First-principles data

a single Co adatom on a coherently strained Rh bilayer on a substrate of Ir(111) was studied in DFT (PBEsol) (remark: the same calculation in r2SCAN+rVV10 missed its lab check on metal adatoms; the added element's arrangement is assumed), where its energy of adsorption from the free atom (negative for stable adsorption) equals -4.647 eV.
an adsorbed Ag monomer on Al(111) stretched biaxially by 1.5% was studied in RPBE (remark: the same calculation in r2SCAN+rVV10 missed its lab check on metal adatoms), where its energy of adsorption from the free atom (negative for stable adsorption) equals -1.823 eV.
Within DFT (PBEsol), an adsorbed Ti monomer on Cu(100) stretched biaxially by 3% (remark: the same calculation in r2SCAN+rVV10 missed its lab check on metal adatoms) is found to have an energy of adsorption from the free atom (negative for stable adsorption) of -4.216 eV.
a lone copper adatom on a pseudomorphic Co monolayer film on Rh(111) was studied in r²SCAN+rVV10 (remark: this method missed its lab check on metal adatoms; a lower site may have been missed; the added element's arrangement is assumed), where its energy of adsorption from the free atom (negative for stable adsorption) equals -3.444 eV.
a lone Ga ad-atom on Fe(100) was studied in r²SCAN+rVV10 (remark: this method missed its lab check on metal adatoms), where its energy of adsorption from the free atom (negative for stable adsorption) equals -3.710 eV.
a single sodium adatom on bare TiN(111) ending in Ti was studied in r²SCAN+rVV10 (remark: this method missed its lab check on metal adatoms; the slab's magnetism may be an artefact), where its energy of adsorption from the free atom (negative for stable adsorption) equals -2.154 eV.
a single Pb adatom on Si(100)-(2×1), with one Cl on each dimer atom was studied in r²SCAN+rVV10 (remark: this method missed its lab check on metal adatoms; the adatom is metastable, as it's lower once it enters or rearranges the surface; may depend on the cell and k-mesh), where its energy of adsorption from the free atom (negative for stable adsorption) equals -1.516 eV.
a lone Ag ad-atom on Au(111) was studied in DFT (PBEsol) (remark: the same calculation in r2SCAN+rVV10 missed its lab check on metal adatoms), where its energy of adsorption from the free atom (negative for stable adsorption) equals -2.466 eV.
a single Ni adatom on Ru(0001) under 3% of biaxial tension was studied in r²SCAN+rVV10 (remark: this method missed its lab check on metal adatoms), where its energy of adsorption from the free atom (negative for stable adsorption) equals -4.238 eV.
a single titanium adatom on bare WC(0001) ending in W was studied in rev-vdW-DF2 (remark: the same calculation in r2SCAN+rVV10 missed its lab check on metal adatoms), where its energy of adsorption from the free atom (negative for stable adsorption) equals -4.820 eV.
a lone Ta adatom on 3% biaxially compressed W(110) was studied in r²SCAN+rVV10 (remark: this method missed its lab check on metal adatoms), where its energy of adsorption from the free atom (negative for stable adsorption) equals -7.259 eV.
a single In adatom on monolayer WSe2 was studied in HSE06+D3(BJ)//r²SCAN+rVV10 (remark: the same calculation in r2SCAN+rVV10 missed its lab check on metal adatoms), where its energy of adsorption from the free atom (negative for stable adsorption) equals -1.101 eV.